Calculated properties

| Crystal | Symmetry | Method | net magnetization [μ_B/atom] |
|---|---|---|---|
| Y6FeTe2 | P-62m | DFT (PBE) | 0.06 |
| RbCrH4 | P-62m, #189 | r2SCAN meta-GGA | 0.00 |
| AlSbTe | R3, #146 | r2SCANh | 0.00 |
| RbCuCl3 | I4/mcm | r2SCAN meta-GGA | 0.00 |
| Mn2Fe6O11 | P1, #1 | r2SCAN+rVV10 | 0.00 |
| CuHf4N3 | R-3m | r2SCAN meta-GGA | 0.00 |
| Ti2MnFeCo4 | P4mm, #99 | r2SCAN meta-GGA | 1.36 |
| RhO2H | Pnnm, #58 | PBE+D3 | 0.00 |